DFT results

Q: What does HSE06 on r2SCAN geometries give for an O atom (bonded to 1 In, 1 Ga and 2 Zn; 1.84 Å from the defect) at interstitial H (charge +1; as a hydroxyl; nearest metals Zn at 2.2 Å, Ga at 2.3 Å, In at 2.4 Å, In at 2.6 Å and Zn at 2.7 Å) in non-crystalline InGaZnO4 (remark: such values missed their lab check; a learned potential made the glass)?
A: The ¹⁷O quadrupolar coupling constant C_Q is -2.42 MHz.